Calculated properties

## lone Co adatom on a suspended h-BN sheet, one layer thick, with one SW defect, where it lands from above, in a periodic sheet of 72 atoms
HSE06+rVV10 on r2SCAN+rVV10 geometries results
remark: the atom heals the defect
highest filled level relative to the vacuum (on the atom's side): -4.26 eV
lowest empty level relative to the vacuum (on the atom's side): -1.97 eV

## W$_2$C (space group P-31m, trigonal), vacancy-assisted Si migration, on W's site, paired with a vacancy of W, rich limits set by the pure elements or spontaneous vacancies, ignoring other compounds
optB86b-vdW on r2SCAN geometries results
remark: the same calculation in r2SCAN missed its lab check; diffusion in real samples may be far faster
activation energy of diffusion with equilibrium vacancies (W-rich): 3.48 eV
activation energy of diffusion with equilibrium vacancies (C-rich): 3.41 eV